DFT results

PET-OMat-S+D3(BJ) (machine-learned potential) predicts that NbIrCuAl (space group F-43m) (remark: without LO-TO splitting) has a highest optical phonon frequency at Γ of 288 1/cm.

SevenNet-0 (machine-learned potential) gives TiTaIn2 (space group P4/mmm) (remark: without LO-TO splitting) a highest optical phonon frequency at Γ of 197 1/cm.

DFT (PBEsol) predicts that VMo8 (space group I4/mmm) (remark: without LO-TO splitting) has a highest optical phonon frequency at Γ of 284 1/cm.

PET-OMat-S (machine-learned potential) predicts that CoPS (space group P21/c) (remark: without LO-TO splitting) has a highest optical phonon frequency at Γ of 446 1/cm.